Calculated properties

According to PET-OMat-S (machine-learned potential), SrNi3 [R-3m] has a G_VRH of 35.50 GPa, a Young's modulus E in the Hill approximation of 91.73 GPa, a stiffness matrix element C11 of 188.2 GPa, a stiffness matrix element C12 of 62.72 GPa, a stiffness matrix element C13 of 21.73 GPa and a stiffness matrix element C33 of 109.6 GPa.